First-principles data

harmonic transition-state theory on rev-vdW-DF2 predicts that SiH$_{2}$N(CH$_{3}$)$_{2}$(ads) → N(CH$_{3}$)$_{2}$(ads) + SiH$_{2}$(ads) on Mo(321) (remark: this method missed its lab check on barriers) has a base-10 logarithm of the forward reaction rate constant in s⁻¹ at 200 °C of 10.0, a base-10 logarithm of the forward reaction rate constant in s⁻¹ at 300 °C of 10.6, a base-10 logarithm of the forward reaction rate constant in s⁻¹ at 400 °C of 11.1 and a log10 of the reverse rate constant in s⁻¹ at 300 °C, per site at unit coverages of 2.9. harmonic transition-state theory on r2SCAN+rVV10//rev-vdW-DF2 predicts that the reaction Ru(cymene)(chd)* + O* → Ru(cyclo[C(CH(CH3)2)CHCHC(CH2)CHCH])(chd)* + OH* on Ru(0001) (chd: 1,3-cyclohexadiene, cymene: p-cymene) (remark: the same calculation in rev-vdW-DF2 missed its lab check on barriers) has a 200 °C forward rate constant per site at unit coverages, log10(k/s⁻¹) of -1.9, a 300 °C forward rate constant per site at unit coverages, log10(k/s⁻¹) of 0.7, a 400 °C forward rate constant per site at unit coverages, log10(k/s⁻¹) of 2.5 and a log10 of the reverse rate constant in s⁻¹ at 300 °C, per site at unit coverages of -20.2. harmonic transition-state theory on optB88-vdW//rev-vdW-DF2 predicts that Si$_{2}$Cl$_{6}$(ads) → SiCl$_{2}$SiCl$_{3}$(ads) + Cl(ads) on Si-terminated TaSi$_{2}$(10$\bar{1}$2) (remark: the same calculation in rev-vdW-DF2 missed its lab check on barriers) has a base-10 logarithm of the forward reaction rate constant in s⁻¹ at 200 °C of 8.4, a base-10 logarithm of the forward reaction rate constant in s⁻¹ at 300 °C of 9.0, a base-10 logarithm of the forward reaction rate constant in s⁻¹ at 400 °C of 9.5, a log10 of the reverse rate constant in s⁻¹ at 300 °C, per site at unit coverages of -0.8 and a log10 of the reaction probability per gas-surface collision at 300 °C of -2.6. harmonic transition-state theory on r2SCAN+rVV10//rev-vdW-DF2 predicts that the reaction Rh(C2H4)(Cp)* → Rh(C2H4)* + (Cp)* on Rh(211) (remark: the same calculation in rev-vdW-DF2 missed its lab check on barriers; no saddle, as the path falls straight to the products; the slab's lower magnetic state isn't used) has a base-10 logarithm of the forward reaction rate constant in s⁻¹ at 200 °C of 12.5, a base-10 logarithm of the forward reaction rate constant in s⁻¹ at 300 °C of 12.5, a base-10 logarithm of the forward reaction rate constant in s⁻¹ at 400 °C of 12.6 and a log10 of the reverse rate constant in s⁻¹ at 300 °C, per site at unit coverages of 6.2. harmonic transition-state theory on r2SCAN+rVV10//rev-vdW-DF2 predicts that the reaction Al(dmap)Cl2* → Al(dmap)Cl* + Cl* on Al-terminated θ-CuAl2(001) (dmap: 1-dimethylamino-2-propoxide) (remark: the same calculation in rev-vdW-DF2 missed its lab check on barriers) has a base-10 logarithm of the forward reaction rate constant in s⁻¹ at 200 °C of 9.4, a base-10 logarithm of the forward reaction rate constant in s⁻¹ at 300 °C of 9.9, a base-10 logarithm of the forward reaction rate constant in s⁻¹ at 400 °C of 10.3, a log10 of the reverse rate constant in s⁻¹ at 300 °C, per site at unit coverages of 10.6 and a log10 of the reaction probability per gas-surface collision at 300 °C of 0.0. harmonic transition-state theory on RPBE//rev-vdW-DF2 predicts that the reaction SiI3CH2CHCH2* → CH2CHCH2* + SiI3* on Ni/Si-terminated NiSi(111) has a base-10 logarithm of the forward reaction rate constant in s⁻¹ at 200 °C of 1.0, a base-10 logarithm of the forward reaction rate constant in s⁻¹ at 300 °C of 3.4, a base-10 logarithm of the forward reaction rate constant in s⁻¹ at 400 °C of 5.0, a log10 of the reverse rate constant in s⁻¹ at 300 °C, per site at unit coverages of -6.7 and a log10 of the reaction probability per gas-surface collision at 300 °C of -13.5. harmonic transition-state theory on optB88-vdW//rev-vdW-DF2 gives decomposition of adsorbed C$_{2}$H$_{2}$ to 2 CH* on tetragonal MoSi$_{2}$(112) terminated by Si (remark: the same calculation in rev-vdW-DF2 missed its lab check on barriers; the surface itself rearranges) a base-10 logarithm of the forward reaction rate constant in s⁻¹ at 200 °C of 2.3, a base-10 logarithm of the forward reaction rate constant in s⁻¹ at 300 °C of 4.2, a base-10 logarithm of the forward reaction rate constant in s⁻¹ at 400 °C of 5.6, a log10 of the reverse rate constant in s⁻¹ at 300 °C, per site at unit coverages of -1.7 and a log10 of the reaction probability per gas-surface collision at 300 °C of 0.0. harmonic transition-state theory on optB88-vdW//rev-vdW-DF2 predicts that the reaction Co(CO)3(NO)* + O* → Co(CO)2(NO)* + CO2* on Co(0001) (remark: the same calculation in rev-vdW-DF2 missed its lab check on barriers; a ligand is bound by another atom than usual; only an estimate, as no saddle converged) has a 200 °C forward rate constant per site at unit coverages, log10(k/s⁻¹) of -2.7, a 300 °C forward rate constant per site at unit coverages, log10(k/s⁻¹) of 0.3 and a 400 °C forward rate constant per site at unit coverages, log10(k/s⁻¹) of 2.3. harmonic transition-state theory on optB88-vdW//rev-vdW-DF2 gives the reaction AlH2(CH3CH(CH3)O)* → AlH2* + CH3CH(CH3)O* on Al-terminated γ-TiAl(110) (remark: the same calculation in rev-vdW-DF2 missed its lab check on barriers) a base-10 logarithm of the forward reaction rate constant in s⁻¹ at 200 °C of 6.9, a base-10 logarithm of the forward reaction rate constant in s⁻¹ at 300 °C of 7.9, a base-10 logarithm of the forward reaction rate constant in s⁻¹ at 400 °C of 8.6, a log10 of the reverse rate constant in s⁻¹ at 300 °C, per site at unit coverages of 10.4 and a log10 of the reaction probability per gas-surface collision at 300 °C of 0.0. harmonic transition-state theory on r2SCAN+rVV10//rev-vdW-DF2 gives the dissociation of adsorbed HCl into adsorbed Cl and H on Al-terminated RuAl(100) (remark: the same calculation in rev-vdW-DF2 missed its lab check on barriers; no saddle was found on the path) a base-10 logarithm of the forward reaction rate constant in s⁻¹ at 200 °C of 11.8, a base-10 logarithm of the forward reaction rate constant in s⁻¹ at 300 °C of 12.2, a base-10 logarithm of the forward reaction rate constant in s⁻¹ at 400 °C of 12.5, a log10 of the reverse rate constant in s⁻¹ at 300 °C, per site at unit coverages of -2.2 and a log10 of the reaction probability per gas-surface collision at 300 °C of -0.1. harmonic transition-state theory on RPBE//rev-vdW-DF2 predicts that SiCl$_{2}$I* → SiCl$_{2}$* + I* on C49 TiSi$_{2}$(021) (Si-terminated, a < c < b setting) (remark: the surface itself rearranges; a bond is so stretched that an adsorbate may be little more than its pieces) has a base-10 logarithm of the forward reaction rate constant in s⁻¹ at 200 °C of 12.1, a base-10 logarithm of the forward reaction rate constant in s⁻¹ at 300 °C of 12.3 and a base-10 logarithm of the forward reaction rate constant in s⁻¹ at 400 °C of 12.5. harmonic transition-state theory on RPBE//rev-vdW-DF2 predicts that the CHCHCHC* ⟶ CHCHC* + CH* dissociation on the mixed Ru/Si-terminated (110) facet of RuSi (CsCl type) has a base-10 logarithm of the forward reaction rate constant in s⁻¹ at 200 °C of -2.8, a base-10 logarithm of the forward reaction rate constant in s⁻¹ at 300 °C of 0.0, a base-10 logarithm of the forward reaction rate constant in s⁻¹ at 400 °C of 1.9 and a log10 of the reverse rate constant in s⁻¹ at 300 °C, per site at unit coverages of 2.6. harmonic transition-state theory on optB88-vdW//rev-vdW-DF2 gives the surface reaction CHCHCHCHCCHC(ads) + O(ads) → CCHCHCHCCHC(ads) + OH(ads) on Ir(111) (remark: the same calculation in rev-vdW-DF2 missed its lab check on barriers) a 200 °C forward rate constant per site at unit coverages, log10(k/s⁻¹) of -2.2, a 300 °C forward rate constant per site at unit coverages, log10(k/s⁻¹) of 0.5, a 400 °C forward rate constant per site at unit coverages, log10(k/s⁻¹) of 2.5 and a log10 of the reverse rate constant in s⁻¹ at 300 °C, per site at unit coverages of 1.7.